Computed values

a single Cu adatom on Ru(0001) with Al in a quarter of its top layer / transition-state theory on RPBE with PBEsol's prefactor (remark: not checked against measurements; the added element's arrangement is assumed) / hopping rate per path in the easiest direction at 25 °C: 1e+08 s⁻¹ / hopping rate per path in the easiest direction at 100 °C: 7.4e+08 s⁻¹ / hopping rate per path in the easiest direction at 250 °C: 7e+09 s⁻¹ / hopping rate per path in the easiest direction at 400 °C: 2.4e+10 s⁻¹
isolated Ir adatom on W(110) under 3% biaxial tensile strain / transition-state theory on r²SCAN+rVV10 (remark: not checked against measurements) / hopping rate per path in the easiest direction at 25 °C: 0.0017 s⁻¹ / hopping rate per path in the easiest direction at 100 °C: 1.5 s⁻¹ / hopping rate per path in the easiest direction at 250 °C: 3300 s⁻¹ / hopping rate per path in the easiest direction at 400 °C: 240000 s⁻¹